PdCa₄O₆ (R3̄c) / PBE / lowest optical phonon at the zone centre (negative if imaginary): 104.4 cm⁻¹ / mean electronic relative permittivity: 5.109 / long-wavelength refractive index (mean over directions): 2.260
NbSiAs (P4/nmm) / PBEsol / lowest optical phonon at the zone centre (negative if imaginary): 103.8 cm⁻¹
AgRbCl₂ (P3̄m1) / PBE+D3(BJ) / lowest optical phonon at the zone centre (negative if imaginary): 50.67 cm⁻¹
Sb₃N₅ (Cmcm) / SevenNet-l3i5 (machine-learned potential) / lowest optical phonon at the zone centre (negative if imaginary): 94.54 cm⁻¹
SnSi3Ge4 (I-42m) / PBEsol / lowest optical phonon at the zone centre (negative if imaginary): 75.36 cm⁻¹
nitratine (NaNO3) (R-3c), -1% biaxial strain in the (0001) plane / PBE / lowest optical phonon at the zone centre (negative if imaginary): 68.49 cm⁻¹ / mean electronic relative permittivity: 2.216 / long-wavelength refractive index (mean over directions): 1.489 / birefringence (extraordinary less ordinary index): -0.226; vs observed: unstrained NaNO3 (R-3c): size of the birefringence = 0.25 (single crystal, green light, optically negative); unstrained NaNO3 (nitratine, R-3c): refractive index = 1.5 (at 589 nm, mean refractive index)
MgAl2 (Fd-3m) / MACE-MPA-0 (machine-learned potential) / lowest optical phonon at the zone centre (negative if imaginary): 113.0 cm⁻¹
Ga₅AlN₆ (Cm) / GFN1-xTB (tight binding) / lowest optical phonon at the zone centre (negative if imaginary): 96.77 cm⁻¹
C₃Ge₃Si₄ (Imm2) / GFN1-xTB (tight binding) / lowest optical phonon at the zone centre (negative if imaginary): -811.3 cm⁻¹
β-cristobalite silicon dioxide (Fd3̄m), +2.4% strain along the [111] axis, no transverse cell relaxation / Vashishta (force field) / lowest optical phonon at the zone centre (negative if imaginary): -142.4 cm⁻¹
cubic scandium mononitride, -2.25% biaxial (001) strain at constant perpendicular cell length / PBEsol / lowest optical phonon at the zone centre (negative if imaginary): 292.5 cm⁻¹
In₂Sc₂YN₅ (R3m) / PET-MAD-S 1.6 (machine-learned potential) / lowest optical phonon at the zone centre (negative if imaginary): 82.54 cm⁻¹